Simulation summary

crystal; theory; remark; transition level above valence band (+2/+1) [eV]; transition level below conduction band (+2/+1) [eV]; transition level relative to the vacuum level (+2/+1) [eV]; transition level above valence band (+1/0) [eV]; transition level below conduction band (+1/0) [eV]; transition level relative to the vacuum level (+1/0) [eV]
Co_Mo + H adatom pair in a suspended 2H-MoS2 monolayer; HSE06; such values missed their lab check; -0.54; 2.77; -6.92; 0.47; 1.75; -5.90